Computed values

Compound  Space group  Case  Method  Remark  Result
Mg7InCu2Ga2  I212121  far pair  DFT (LDA)  -  electronic density of states near the Fermi level (within about 0.4 eV) 0.364 states/eV per atom
NbV<sub>5</sub>MoMn  No. 38  -  SevenNet-0 (machine-learned potential)  -  volume per atom 13.9 A^3/atom
Zr<sub>6</sub>CuTe<sub>2</sub>  No. 189  (10-10) slab, 13.1 Å film  DFT-HSE06  -  vacuum work function 3.52 eV
ZrTiI5Br  Cm  -  rev-vdW-DF2  doubtful: the k-mesh, or the interpolation on it, may be too coarse  largest atomic spin magnetic moment 0.652 Bohr magnetons